Formula, Method, Remark, Log10 of the apparent D in m²/s, Log10 of the permeability in mol/(m s Pa^½)
H in W containing 200 ppm Hf at 280 °C and +0.8 GPa, PBE with harmonic transition-state theory and trapping, positive pressure is hydrostatic tension, -8.538, -17.74
H in W with 20 ppm Os at 280 °C, PBE with harmonic transition-state theory and trapping, -, -8.491, -17.87
H in Cu with 2 ppm of Ca impurities at 130 °C, PBE with harmonic transition-state theory and trapping, -, -10.81, -16.84
D in Cu with 220 ppm Rh at 160 °C, PBE with harmonic transition-state theory and trapping, -, -10.53, -16.36